DFT results

C5H10N2O5 (C2/c, no. 15), 1.5 GPa / HSE06+D3(BJ) (remark: doubtful) / hole mass (harmonic mean over directions): 8.070 m_e